Simulation summary

CuTeSeCl [P21/c] by r²SCAN+D4 -> formation enthalpy -0.4 eV atom⁻¹
Pa2TiN3 [Immm] by DFT-r2SCAN -> formation enthalpy -1.7 eV atom⁻¹
K2PtCl3F [Amm2] by DFT-r2SCAN -> formation enthalpy -1.8 eV atom⁻¹
GdMgAu2 [P63/mmc] by DFT-PBE -> formation enthalpy -0.8 eV atom⁻¹
Ni₈GaSi [P4/m] by r²SCAN+rVV10 -> formation enthalpy -0.2 eV atom⁻¹
Li₂PoBr₆ [P3̄1m] by r²SCAN+rVV10 -> formation enthalpy -1.1 eV atom⁻¹
RbFe2F7 [P4/mbm] by r²SCAN+U -> formation enthalpy -2.8 eV atom⁻¹
NpNiB₄ [Pbam] by DFT-PBEsol -> formation enthalpy -0.4 eV atom⁻¹
MnIn2O4 [Fd-3m] by DFT-PBE -> formation enthalpy -1.5 eV atom⁻¹
BN₂S₂OF₇ [P2₁/m] by r²SCAN+D4 -> formation enthalpy -1.5 eV atom⁻¹
Rb2CN2 [C2/m] by DFT-r2SCAN -> formation enthalpy -0.6 eV atom⁻¹
BeMnSiO₄ [Cc] by r²SCAN+U -> formation enthalpy -2.8 eV atom⁻¹
Li₂CrO₃ [R3̄c] by r²SCAN+U -> formation enthalpy -2.1 eV atom⁻¹
Eu₂PI₂ [P3̄m1] by DFT-PBE -> formation enthalpy -1.5 eV atom⁻¹
TiNbCo [Fmmm] by DFT-PBE -> formation enthalpy -0.2 eV atom⁻¹
V2WB4 [Immm] by DFT-PBE -> formation enthalpy -0.6 eV atom⁻¹
GdCoGa₂ [Cmmm] by DFT-r2SCAN -> formation enthalpy -0.5 eV atom⁻¹
CaMgMo2N4 [P-3m1] by DFT-r2SCAN -> formation enthalpy -1.1 eV atom⁻¹
B2 NaH by DFT-r2SCAN -> formation enthalpy -0.1 eV atom⁻¹ [experiment: NaH (NaCl type, Fm-3m): formation enthalpy = -56.6 kJ/mol (298 K)]
NaMgBO₃ [C2/c] by DFT-PBE -> formation enthalpy -2.4 eV atom⁻¹
AlBSe3 [Cc] by r²SCAN+rVV10 -> formation enthalpy -0.5 eV atom⁻¹
UNSe [R3̄m] by DFT-r2SCAN -> formation enthalpy -1.6 eV atom⁻¹
KCuO [I4/mmm] by r²SCAN+rVV10 -> formation enthalpy -1.1 eV atom⁻¹
BeP2O6 [P43212] by DFT-r2SCAN -> formation enthalpy -2.5 eV atom⁻¹
MnNiAs₂ [P3̄m1] by DFT-r2SCAN -> formation enthalpy -0.3 eV atom⁻¹
As2TeSe2 [C2/m] by rev-vdW-DF2 -> formation enthalpy -0.1 eV atom⁻¹
KYCo2O5 [P-421m] by r²SCAN+U -> formation enthalpy -2.1 eV atom⁻¹
SiICl [P-1] by rev-vdW-DF2 -> formation enthalpy -0.5 eV atom⁻¹
GaSe3S3Cl3 [P-1] by r²SCAN+D4 -> formation enthalpy -0.5 eV atom⁻¹
ordered K₀.₅Na₀.₅F [Fd3̄m] by DFT-PBEsol -> formation enthalpy -2.7 eV atom⁻¹
Ba₂NiCoO₅ [C2] by DFT-r2SCAN -> formation enthalpy -1.9 eV atom⁻¹
CoAlCrO₄ [Imma] by r²SCAN+U -> formation enthalpy -2.5 eV atom⁻¹